compound & space group & case & method & remark & ⁸⁹Y principal hyperfine coupling constant (smallest in magnitude) [MHz] & ⁸⁹Y HFC principal value (middle in magnitude) [MHz] & largest-magnitude principal value of the ⁸⁹Y hyperfine tensor [MHz] \\
\hline
ordered Hf0.5Zr0.5O2 & Pc & Ta_Hf-Y_Hf associate, polar orthorhombic phase, Hf and Zr in alternate (001) planes, charge +1, spin 1/2, about C1 symmetry, nucleus: Y with 7 O at 2.15 to 2.42 Å, part of the defect, 4.64 Å from the atom with the most spin & HSE06 & a lower, rearranged state exists; the isotropic part lacks core polarization & -1.28 & -1.31 & -6.21 \\
cubic Y2O3 & Ia-3 & Ge on Y's site next to N on O's site, charge +3, spin 1/2, on the Y site with 6 O at a mean 2.28 Å, about C1 symmetry, nucleus: Y with 6 O at 2.20 to 2.42 Å, 3.27 Å from the atom with the most spin & HSE06 & the isotropic part lacks core polarization & -5.02 & -5.04 & -7.35 \\